Computed values

formula	symmetry	method	remark	result
Mo0.25W0.75Se2/PtTe2 bilayer	-	r2SCAN+rVV10 with HSE06 band edges	this method failed a lab check: barrier for holes	VBO (PtTe2 relative to Mo0.25W0.75Se2) 0.801 eV
a-Sn0.8Ga0.2O1.9/GaN heterojunction	-	r2SCAN meta-GGA	a learned potential made the glass	insulator density 5.92 g cm⁻³; insulator's high-frequency relative permittivity ε∞ 4.00
full-Heusler MnFe2Si	-	r2SCAN meta-GGA	-	misfit strain for the best symmetry-preserving match to MgO(001) 6.8 %; smallest commensurate supercell area on MgO(001) with strain ≤ 2% 80 Å²; epitaxial strain on MgO(001) (best simple symmetry-preserving lattice match) 6.8 %; misfit strain for the best simple lattice match to MgO(001) 6.8 %
a-Al0.8Si0.2O1.6/4H-SiC heterojunction	-	dielectric-dependent PBE0	a learned potential made the glass	calculated Eg (insulator) 7.53 eV
cubic Ag(110) on top of tetragonal InGaP2(112) [zincblende (110)], coincidence cell 2	-	r2SCAN+rVV10	-	shortest film–substrate distance 2.45 Å; interface dipole barrier -0.488 eV
PtGe2 on Cd2SeTe(110)	-	r2SCAN meta-GGA	-	interface energy per unit area 0.829 J/m^2
P63/mmc AlTi4N3(0001) on F-43m ZnSe(111)A	-	r2SCAN+rVV10 with HSE06 band edges	this method failed a lab check: a barrier's change between two metals on one substrate	barrier height ΦBn 0.317 eV; barrier height ΦBp 2.03 eV
P42/ncm AuI(001) on P63mc CdSe(10-10)	-	r2SCAN+rVV10 with HSE06 band edges	-	VBO (AuI relative to CdSe) 0.794 eV; CBO (AuI relative to CdSe) 1.44 eV
BeSi3 electrode on a-Al2O3	-	r2SCAN meta-GGA	a learned potential made the glass	work function Φ of the detached electrode 4.36 eV; W_sep (unrelaxed) 2.38 J/m^2
cubic Al(111) contact on rhombohedral Te4O9(0001)	-	r2SCAN+rVV10 with HSE06 band edges	this method failed a lab check: a barrier's change between two metals on one substrate	barrier height ΦBn 0.117 eV; barrier height ΦBp 3.50 eV
Cmcm Y3Ge4(001) on P63/mmc SrIn2P2(0001)	-	r2SCAN+rVV10 with HSE06 band edges	this method failed a lab check: a barrier's change between two metals on one substrate	barrier height ΦBn 0.569 eV; barrier height ΦBp 0.433 eV
hexagonal Nd(0001) on top of tetragonal Y2BiO2(001), coincidence cell 2	-	r2SCAN+rVV10	-	work of separation per unit area 2.50 J/m^2; shortest film–substrate distance 3.14 Å; work function difference (Nd minus Y2BiO2) -1.90 eV
tetragonal ZnF2(100) on top of orthorhombic CaSnO3(100), coincidence cell 2	-	r2SCAN+rVV10	-	work of separation per unit area 1.93 J/m^2; shortest film–substrate distance 1.86 Å; interface dipole barrier 0.359 eV
Fm-3m LaN(100) on Pm-3m LaAlO3(100)	-	r2SCAN+rVV10 with HSE06 band edges	-	VBO (LaN relative to LaAlO3) 2.61 eV; CBO (LaN relative to LaAlO3) -1.62 eV
orthorhombic La3TaO7(001) on top of tetragonal CuInS2(110)	-	r2SCAN+rVV10	-	work of separation per unit area 1.05 J/m^2; shortest film–substrate distance 2.08 Å; interface dipole barrier -1.90 eV
trigonal MgAl2C2(0001) on top of cubic Ge(100), coincidence cell 2	-	r2SCAN+rVV10	-	shortest film–substrate distance 1.92 Å; interface dipole barrier -1.06 eV
orthorhombic ZrSi2(010) contact on cubic SrO(100)	-	r2SCAN+rVV10 with HSE06 band edges	this method failed a lab check: a barrier's change between two metals on one substrate	barrier height ΦBn 0.630 eV; barrier height ΦBp 4.14 eV
In0.5Al0.4375Ga0.0625As/In0.1875Al0.5625Ga0.25As interface (substrate: In0.25Al0.75As(110))	-	HSE06+SOC	-	CBO (In0.1875Al0.5625Ga0.25As relative to In0.5Al0.4375Ga0.0625As) 0.191 eV; VBO (In0.5Al0.4375Ga0.0625As relative to In0.1875Al0.5625Ga0.25As) 0.154 eV; calculated band gap Eg of In0.5Al0.4375Ga0.0625As 1.38 eV; calculated band gap Eg of In0.1875Al0.5625Ga0.25As 1.73 eV
PdCrO2	R-3m	r2SCAN meta-GGA	-	net magnetic moment μ 0.00 μB/atom
Fd-3m ZnFe2O4(110) on R-3 Ba2BiSbO6(11-20)	-	r2SCAN+rVV10 with HSE06 band edges	-	VBO (ZnFe2O4 relative to Ba2BiSbO6) -0.395 eV; CBO (ZnFe2O4 relative to Ba2BiSbO6) -0.209 eV
Zn0.1875Cd0.8125Se/Hg0.375Cd0.125Mg0.5S0.375Se0.625 interface (substrate: Zn0.125Cd0.875Se(001))	-	HSE06+SOC	-	CBO (Hg0.375Cd0.125Mg0.5S0.375Se0.625 relative to Zn0.1875Cd0.8125Se) 0.0436 eV; VBO (Zn0.1875Cd0.8125Se relative to Hg0.375Cd0.125Mg0.5S0.375Se0.625) 0.215 eV; calculated band gap Eg of Zn0.1875Cd0.8125Se 1.48 eV; calculated band gap Eg of Hg0.375Cd0.125Mg0.5S0.375Se0.625 1.74 eV
Mo0.25W0.75Te2/MoSTe bilayer	-	r2SCAN+rVV10 with HSE06 band edges	this method failed a lab check: barrier for holes	VBO (MoSTe relative to Mo0.25W0.75Te2) 0.0527 eV
ZrNI/SnSe2 bilayer	-	r2SCAN+rVV10 with HSE06 band edges	-	CBO (ZrNI relative to SnSe2) 0.832 eV
stack with a mixed oxide of zirconium (75%) and aluminum (25%) between amorphous SiO2 and amorphous HfO2	-	r2SCAN meta-GGA	a learned potential made the glass	Vth change -0.049 V; thickness increase 2.48 Å; (E − E_crystalline oxide) per cation 0.452 eV
interface between Sn(100) and tetragonal zirconia-type ZrO2(101)	-	r2SCAN+rVV10	-	interfacial distance 2.36 Å
β-Al0.75In0.25GaO3/β-Al0.75In0.5Ga0.75O3 on β-Al0.75In0.5Ga0.75O3(010)	-	a dielectric-dependent hybrid+SOC	-	CBO (β-Al0.75In0.5Ga0.75O3 relative to β-Al0.75In0.25GaO3) -0.456 eV; calculated band gap Eg of β-Al0.75In0.25GaO3 5.41 eV; calculated band gap Eg of β-Al0.75In0.5Ga0.75O3 4.95 eV
P63/mmc AlTi4N3(0001) on P-3m1 Ge2Sb2Te5(0001)	-	r2SCAN+rVV10	this method failed a lab check: work of separation	work of separation per unit area 1.97 J/m^2
hexagonal Mo2GaC(10-10) contact on cubic CaTe(100)	-	r2SCAN+rVV10 with HSE06 band edges	this method failed a lab check: a barrier's change between two metals on one substrate	barrier height ΦBn 0.978 eV; barrier height ΦBp 1.05 eV
cubic TiRe(110) on top of cubic RuAl(110)	-	r2SCAN+rVV10	-	work of separation per unit area 6.07 J/m^2; shortest film–substrate distance 2.60 Å; work function difference (TiRe minus RuAl) 0.168 eV
orthorhombic Bi2O2S(021) deposited on rhombohedral KHoS2(0001)	-	r2SCAN+rVV10 with HSE06 band edges	4f levels left out	VBO (Bi2O2S relative to KHoS2) -0.723 eV; CBO (Bi2O2S relative to KHoS2) -2.57 eV
interface between Cu(001) and MoC(10−10)	-	r2SCAN+rVV10	-	interface separation energy 3.64 J/m^2; work of adhesion Wad (at most 2γ_metal) 3.64 J/m^2; contact angle (CA) 36.6 degrees; interfacial distance 1.61 Å
hexagonal CdS(0001)A on top of rhombohedral RbLaS2(0001)	-	r2SCAN+rVV10	-	shortest film–substrate distance 2.72 Å; interface dipole barrier 3.80 eV